First-principles data

gaseous CoCp(CO), name: carbonyl(cyclopentadienyl)cobalt | ωB97X-D3(BJ) | ZPE 2.514 eV
gaseous Rh(thd)(CO)2⁺, doublet, cation of: dicarbonyl(2,2,6,6-tetramethyl-3,5-heptanedionato)rhodium | ωB97X-D3(BJ) | ZPE 8.225 eV
gaseous Hf(vinyl)4, name: tetravinylhafnium | ωB97X-D3(BJ) | ZPE 4.464 eV
gaseous ZrCl4(CO)⁻, doublet, anion of: carbonyltetrachlorozirconium | ωB97X-D3(BJ) | ZPE 0.314 eV | lowest harmonic vibrational frequency 30 cm^-1 | highest harmonic frequency 2012 cm^-1
gaseous NiO2, name: nickel dioxide | ωB97X-D3(BJ) (remark: a ground state's spin is unsure) | ZPE 0.098 eV
gaseous NbO2(OH), name: hydroxodioxoniobium | ωB97X-D3(BJ) | ZPE 0.512 eV | lowest harmonic vibrational frequency 152 cm^-1 | highest harmonic frequency 3950 cm^-1
gaseous MoF5(NHtBu), name: (tert-butylamido)pentafluoromolybdenum | ωB97X-D3(BJ) | ZPE 4.137 eV
gaseous CF3SF5, name: trifluoromethylsulfur pentafluoride | ωB97X-D3(BJ) | ZPE 0.903 eV
gaseous Ir(acac)3⁺, doublet, cation of: tris(acetylacetonato)iridium | ωB97X-D3(BJ) | ZPE 9.366 eV
gaseous GeCl2(OEt), name: dichloro(ethoxo)germanium | ωB97X-D3(BJ) | ZPE 2.007 eV
gaseous GeMe2(NMe2)⁻, singlet, anion of: (dimethylamido)dimethylgermanium | ωB97X-D3(BJ) | ZPE 4.145 eV
gaseous Ti(OiPr)2, name: diisopropoxotitanium | ωB97X-D3(BJ) | ZPE 5.358 eV
gaseous P(SiH3)2⁺, singlet, rearranged, cation of: bis(silyl)phosphorus | ωB97X-D3(BJ) | ZPE 1.420 eV
gaseous CF2CFCF2⁻, singlet, anion of: pentafluoroallyl radical | ωB97X-D3(BJ) | ZPE 0.741 eV | lowest harmonic vibrational frequency 58 cm^-1 | highest harmonic frequency 1805 cm^-1
gaseous TeHPh, name: hydrido(phenyl)tellurium | ωB97X-D3(BJ) | ZPE 2.670 eV
gaseous CuCp(SMe2)⁻, doublet, in loosely held pieces, anion of: (cyclopentadienyl)(dimethyl sulfide)copper | ωB97X-D3(BJ) | ZPE 4.136 eV